Computed values

1. rhombohedral ZnO (#166), on the lattice of NiO: PET-OMat-S (machine-learned potential) highest Γ-point phonon frequency of the simulation cell 528.4 cm⁻¹
2. rhombohedral Sb (#166): LDA highest Γ-point phonon frequency of the simulation cell 148.3 cm⁻¹
3. tetragonal La2GaAlO6 (#124): MACE-MPA-0 (machine-learned potential) highest Γ-point phonon frequency of the simulation cell 703.9 cm⁻¹, total energy with respect to the I4/m-ordered phase 4.434 meV atom⁻¹
4. orthorhombic AgGa4 (#68): PET-OMat-S (machine-learned potential) highest Γ-point phonon frequency of the simulation cell 170.8 cm⁻¹
5. monoclinic MgCl2 (#12), on the lattice of CoCl2: rVV10 highest Γ-point phonon frequency of the simulation cell 368.2 cm⁻¹
6. orthorhombic Tl2Ga2SeTe3 (#28): PET-OMAD-S (machine-learned potential) highest Γ-point phonon frequency of the simulation cell 239.2 cm⁻¹, total energy with respect to the Fmm2-ordered phase 0.840 meV atom⁻¹
7. orthorhombic InLi3O2 (#67): SevenNet-0 (machine-learned potential) (remark: doubtful: it relaxed to a cell whose proportions differ from the given one's by over 8%) highest Γ-point phonon frequency of the simulation cell 689.8 cm⁻¹
8. tetragonal LiFeSnO4 (#119): rigid-ion Morse (force field) highest Γ-point phonon frequency of the simulation cell 875.3 cm⁻¹
9. MoS2, freestanding sheet: GFN1-xTB (tight binding) highest Γ-point phonon frequency of the simulation cell 381.1 cm⁻¹
10. tetragonal BaSrHfNbO6 (#131): MACE-MPA-0 (machine-learned potential) highest Γ-point phonon frequency of the simulation cell 704.7 cm⁻¹, total energy with respect to the F-43m-ordered phase -2.516 meV atom⁻¹
11. Sr2HfZrO6 (Pmma): SevenNet-l3i5 (machine-learned potential) highest Γ-point phonon frequency of the simulation cell 782.7 cm⁻¹, total energy with respect to the C2/m-ordered phase 1.027 meV atom⁻¹
12. orthorhombic ZrHfSiO6 (#17), P2221 order with 100% unlike pairs: MACE-MPA-0 (machine-learned potential) highest Γ-point phonon frequency of the simulation cell 942.0 cm⁻¹, total energy with respect to the P2-ordered phase -0.090 meV atom⁻¹
13. Cd2CrO4 (Fmmm): CHGNet 0.3.0 (machine-learned potential) (remark: not the ground state; doubtful: it relaxed to a cell whose proportions differ from the given one's by over 8%) highest Γ-point phonon frequency of the simulation cell 636.7 cm⁻¹
14. tetragonal PtMnO2 (#123): CHGNet 0.3.0 (machine-learned potential) (remark: doubtful: it relaxed to a cell whose proportions differ from the given one's by over 8%) highest Γ-point phonon frequency of the simulation cell 487.2 cm⁻¹
15. tetragonal Fe (#139), +1.2% uniaxial strain along [001]: MACE-MPA-0 (machine-learned potential) highest Γ-point phonon frequency of the simulation cell 121.1 cm⁻¹
16. CsFeBr4 (P4/mmm): SevenNet-l3i5 (machine-learned potential) highest Γ-point phonon frequency of the simulation cell 265.7 cm⁻¹